DFT results

α-cristobalite SiO2(101) at a hydroxyl coverage of 4.9 nm⁻² (one OH per silanol Si), reaction O-SiH2(NHtBu)* + H2O2 → O-SiH(NHtBu)(OH)* + H2O (oxidant's insertion; following O-H* + SiH2(NHtBu)2 → O-SiH2(NHtBu)* + tBuNH2; the grafted Si is bonded to one O of the surface), periodic cell with a 1.63 nm² cross section
functional: transition-state theory on r²SCAN+rVV10
remark: not checked against measurements
log10 of the first-order rate constant in s⁻¹ for barrier crossing from the adsorbed state at 300 °C: 2.6
log10 of the first-order rate constant in s⁻¹ for barrier crossing from the adsorbed state at 400 °C: 4.0